Q: What does DFT (r2SCAN) give for orthorhombic Sn₇C [Pmm2] (ε_[001] = +0.75%, uniaxial) (remark: without LO-TO splitting)?
A: The highest Γ-point phonon frequency is 495 1/cm.